DFT results

Cu2ZnTcO6 (#2); r2SCAN meta-GGA; maximum local magnetic moment: 0.58 μB; magnetisation μ_0M: 0.11 T; abs(P(E_F)): 100 %
WICl2 (#63); r2SCAN+U+rVV10; maximum local magnetic moment: 1.86 μB; magnetisation μ_0M: 0.00 T
MnAg11O2 (P2/m); r2SCAN meta-GGA; maximum local magnetic moment: 3.30 μB; abs(P(E_F)): 5 %
K2VF4 (#139); r2SCAN+U; maximum local magnetic moment: 2.24 μB; magnetisation μ_0M: 0.00 T; energetic preference for ferromagnetism over the lowest-lying alternative ordering: -27 meV per magnetic atom
cubic K2ReBr6 (Fm-3m); DFT (PBE); maximum local magnetic moment: 1.89 μB; magnetisation μ_0M: 0.00 T; energetic preference for ferromagnetism over the lowest-lying alternative ordering: -21 meV per magnetic atom
ScTc (#51); r2SCAN meta-GGA; maximum local magnetic moment: 0.78 μB; magnetisation μ_0M: 0.00 T; abs(P(E_F)): 0.0 %; energetic preference for ferromagnetism over the lowest-lying alternative ordering: -16 meV per magnetic atom
TiNi6Al (#123); r2SCAN meta-GGA (remark: the magnetic order is undecided); maximum local magnetic moment: 0.14 μB; magnetisation μ_0M: 0.08 T; abs(P(E_F)): 70 %; energetic preference for ferromagnetism over the lowest-lying alternative ordering: 2 meV per magnetic atom
K2MnCrO4 (#82); r2SCAN+U; maximum local magnetic moment: 3.95 μB; magnetisation μ_0M: 0.28 T; energetic preference for ferromagnetism over the lowest-lying alternative ordering: -31 meV per magnetic atom